PET-MAD, anharmonic (SCPH), on a structure that the potential relaxed and DFT didn't run on monoclinic C5HfNbTaTi2 in Cm, temperature: 700 finished: lowest static frequency in the superlattice at 700 K by SCPH in a learned potential = 85 cm⁻¹, static frequency of the softest mode that doubles the cell at 700 K by SCPH in a learned potential = 99 cm⁻¹, static frequency of the lowest optical mode at Γ at 700 K by SCPH in a learned potential = 141 cm⁻¹, anharmonicity σ, with zero-point motion, at 700 K by SCPH in a learned potential = 0.23, volume at 700 K by SCPH in a learned potential = 11.23 Å³ per atom, vibrational free energy at 700 K by SCPH in a learned potential = -67.0 meV per atom